Calculated properties

* Rb2HfS3 (Pnma), (010) surface: DD-RSH-CAM, as a correction to r2SCAN ionization energy (IE) calculated with the DD-RSH-CAM hybrid functional 5.11 eV, E_vac − E_CBM (DD-RSH-CAM) 1.04 eV